Computed values

Task: estimate the r2SCAN meta-GGA result for ScZr₂Pt₂ (I4/mmm).
Answer: enthalpy of formation -0.98 eV per atom

Task: estimate the r2SCAN meta-GGA result for Cd2Ge2AsP3 (C2).
Answer: enthalpy of formation -0.16 eV per atom